When a Cl atom (bonded to Mo; one of 2 alike) of intact adsorbed MoO2Cl2 on OH/H-terminated AlN(101̄0) (one OH on each top-layer Al, one H on each top-layer N) (coverage = 1.08/nm2) is calculated with r2SCAN on r2SCAN+rVV10 geometries (remark: the surface is metastable, as it has a lower form), the Bader charge on Cl in the ground state is -0.57 e, the final-state Bader charge of Cl, including the core-hole charge is 0.07 e and the adsorbate Bader electron gain in the core-hole state (overstates charge transfer) is 0.13.
We ran r2SCAN meta-GGA on one Cl atom captured by the Si monovacancy in Si₂W [I4/mmm] (Cl coordinated by 5 W and 5 Si) and found that its Bader charge on Cl is -0.71 e and its V_Bader(Cl) is 14.4 Å3.
When a Cl atom (in Cl2Zr; bonded to Zr) of the adsorbed product of the step O-H* + O-ZrCl3* → (O)2ZrCl2* + HCl (earlier: ZrCl4 binds at O-H and loses Cl as HCl) on amorphous InGaZnO₄ with 6.9 OH groups/nm² (coverage = 0.86/nm2) is calculated with r2SCAN on r2SCAN+rVV10 geometries (remark: one small patch, and a learned potential made the glass; the surface is metastable, as it has a lower form; the product may have lower forms), the Bader charge on Cl in the ground state is -0.66 e, the final-state Bader charge of Cl, including the core-hole charge is 0.08 e and the adsorbate Bader electron gain in the core-hole state (overstates charge transfer) is 0.27.
We ran r2SCAN on r2SCAN+rVV10 geometries on a Cl atom (bonded to 3 La of the surface) of reacted Cl2 (split into 2 × Cl (on La)) on hydroxylated (0001) slab of hexagonal La₂O₃ (OH coverage: 10.0 nm⁻²) (coverage = 0.83/nm2) (remark: one of several forms of this termination; the surface is metastable, as it has a lower form; other products may be lower) and found that its Bader charge on Cl in the ground state is -0.79 e.
When a Cl atom (in Cl2Mo; bonded to Mo) of reacted MoCl5 (split into Cl2Mo (on Ta) and 3 × Cl (on Ta)) on bare θ-TaN(0001), ending in Ta (coverage = 1.12/nm2) is calculated with r2SCAN on r2SCAN+rVV10 geometries (remark: the surface is metastable, as it has a lower form; other products may be lower), the Bader charge on Cl in the ground state is -0.60 e, the final-state Bader charge of Cl, including the core-hole charge is -0.01 e and the adsorbate Bader electron gain in the core-hole state (overstates charge transfer) is 0.88.
When Cl on O's site next to Ge on Zr's site in monoclinic ZrO2 [P21/c] (charge -1, on the O site with 3 Zr at 2.05 to 2.16 Å, atom: Cl with 4 Zr at 2.40 to 3.24 Å, 1 Ge at 2.49 Å and 6 O at 2.74 to 2.97 Å, part of the defect) is calculated with r2SCAN meta-GGA, the ground-state Bader charge of Cl is -0.69 e.